First-principles data

In2Ga3PSb4 (space group R3m), -2% biaxial strain in the (10-10) plane by WC => strain energy per atom 7.165 meV per atom, avg. in-plane stress (+ = tension) -1.969 GPa
HfSnS2Se2, freestanding sheet, uniaxially strained in-plane by +2%, normal to a shortest lattice vector, remaining dimensions unchanged by DFT-r2SCAN => strain energy per atom 2.794 meV per atom, 2D uniaxial stress σ (positive in tension) 1.112 N/m